Computed values

bare (110) face of molybdenum, reaction [C4H7O]* + HfCl4 → Cl* + [C4H7O]HfCl3* at a full inhibitor layer of butanal (bound by butanal → C4H7O* + ½ H2; 5.9 per nm²), cell footprint 1.54 nm² by r²SCAN+rVV10 (remark: not checked against measurements) => reaction energy (from the separated reactants to the adsorbed products) 0.21 eV
atomic N on the Si-terminated tetragonal MoSi2(112) surface, N at its most stable site, 1.2 atoms/nm² by RPBE on rescaled rev-vdW-DF2 geometries (remark: the same calculation in rev-vdW-DF2 missed its lab check on pure metals) => adsorption energy (N taken from gaseous NH3 minus 3/2 H2, negative if exothermic) 0.28 eV
amorphous SiO2 surface with an OH density of 4.1 nm⁻², reaction OH* + aniline → NHPh* + H2O, A = 1.45 nm², P = 10 Pa by transition-state theory on rev-vdW-DF2//r²SCAN+rVV10 (remark: this method missed its lab check on sticking probabilities; one patch of a glass that a learned potential made; the slab has a lower form) => Arrhenius activation energy of the reaction from the adsorbed state (250 °C) 1.60 eV, log10 of the rate constant of the reaction from the adsorbed state in s⁻¹ (250 °C) -3.5, log10 of the reverse rate constant in s⁻¹ (250 °C) 11.8, log10 of the reaction probability per collision (250 °C) -12.0
bare Co(0001), reaction Ru(tmm)(CO)3 → C7H5O3Ru* + H* (by C-H scission; Ru(tmm)(CO)3 = tricarbonyl(trimethylenemethane)ruthenium) at a full inhibitor layer of (dimethylamino)trimethylsilane (bound by SiMe3(NMe2) → SiC5H14N* + ½ H2; 2.0 per nm²), less one molecule per cell,, 1.47 nm² cell, gas at 10 Pa by transition-state theory on rev-vdW-DF2//r²SCAN+rVV10 (remark: not checked against measurements; an unconfirmed saddle; assumes that the H is carried off; no path to this product was searched; with estimated vibrations) => log10 of the net rate per site in s⁻¹, ignoring competing reactions (150 °C) 4.2, log10 of the net rate per site in s⁻¹, ignoring competing reactions (250 °C) 4.2, log10 of the net rate per site in s⁻¹, ignoring competing reactions (350 °C) 4.1
Al2O3 glass, reaction Al-O + CH3OH → Al-OCH3 + H-O of one molecule with one Al-O bond, at one 1.91 Å bond picked as typical, with the attacked Al bonded to 5 O, and the leaving O to 4 Al at angles of 91°, 92° and 156° to the bond, at the transition state by r²SCAN+rVV10 (remark: a learned potential made the glass; other bonds change too; the attacked bond doesn't fully break) => imaginary wavenumber with the rest of the glass held still 1134 cm-1, distance from the attacked Al to the leaving O 1.90 Å, distance from the attacked Al to the molecule's O 1.94 Å, distance from the molecule's O to the transferred H 1.17 Å, distance from the leaving O to the transferred H 1.34 Å
MoF6 adsorption complex on clean Ru(0001), intact molecule, surface coverage 0.99 nm^-2 by vdW-DF2 (remark: the same calculation in r2SCAN+rVV10 missed its lab check; at best metastable, as a reacted form is lower in r2SCAN+rVV10) => adsorption energy (negative if bound) -1.19 eV
HfZrO4 (hafnium zirconate) [No. 7], interstitial W diffusion, an ordered alloy, path: the lowest for long-range travel along one line, charge +2 by DFT-HSE06 (remark: not checked against measurements) => migration barrier 3.19 eV
w-Al0.67Sc0.33N(0001) capacitor (Ta(111) electrodes, shorted, V = 0), 8 cation planes thick, ordered alloy with zigzag chains of the rarer cation, bcc Ta strained to fit the film, single domain, planes counted from the interface that the polarization points away from by r²SCAN+rVV10 (remark: not checked against measurements; the electrode is strained by up to 5.3%; an electrode reconstructed; an interface reacted) => out-of-plane polar cation-anion offset in cation plane 1 0.48 Å, out-of-plane polar cation-anion offset in cation plane 2 0.48 Å, out-of-plane polar cation-anion offset in cation plane 3 0.48 Å, out-of-plane polar cation-anion offset in cation plane 4 0.48 Å, out-of-plane polar cation-anion offset in cation plane 5 0.49 Å, out-of-plane polar cation-anion offset in cation plane 6 0.49 Å